With r2SCAN+rVV10, we obtain for a xenotime yttrium orthophosphate(110) slab [I4_1/amd, tetragonal] (4.9 Å thick layer) an ionization potential of 7.63 eV.
Calculations on V_K⁰ in AgKGeF6 [F-43m, cubic] (supercell size: 36 atoms, reference: pure elements) with MACE-MPA-0 (machine-learned potential) yield an energy of formation of 4.48 eV.